Computed values

At the HSE06 ΔSCF on r²SCAN geometries level, the nearest metal to an H on metal at an O vacancy holding two H (charge 0) in a-InGaZnO4 obtained at a quenching rate of 3 K ps⁻¹ (remark: not checked against measurements; a learned potential made the glass) shows a core-level Zn 2p binding-energy shift (relative to its element's mean in the defect-free film, mean over 4 sites where that is Zn) of 0.06 eV, a core-level Zn 2p binding-energy shift (relative to its element's mean in the defect-free film, lowest of 4 sites where that is Zn) of -0.15 eV, a core-level Zn 2p binding-energy shift (relative to its element's mean in the defect-free film, highest of 4 sites where that is Zn) of 0.18 eV and a scatter (1σ) of the core-level Zn 2p binding-energy shift (over 4 sites where that is Zn) of 0.15 eV.